First-principles data

KPd₆B₂ [P3̄1m, #162]
functional: DFT (r2SCAN)
net magnetic moment μ: 0.00 Bohr magnetons per atom

BeThO₃ [P2₁/m, #11]
functional: r²SCAN+rVV10
net magnetic moment μ: 0.00 Bohr magnetons per atom

Ca3La2YO3(BO3)3 [P1]
functional: DFT (r2SCAN)
net magnetic moment μ: 0.00 Bohr magnetons per atom

LiMg3SiAs [Pmm2]
functional: hybrid DFT (HSE06)
net magnetic moment μ: 0.00 Bohr magnetons per atom

ordered KI₁.₅Br₀.₅ [C2/m, #12]
functional: r²SCAN+rVV10
net magnetic moment μ: 0.00 Bohr magnetons per atom

Lu2IrPd [Fm-3m]
functional: DFT (r2SCAN)
net magnetic moment μ: 0.00 Bohr magnetons per atom

RhAsTe [P213]
functional: r²SCAN+D4
net magnetic moment μ: 0.00 Bohr magnetons per atom

W9Al2Si [Immm]
functional: DFT (r2SCAN)
net magnetic moment μ: 0.00 Bohr magnetons per atom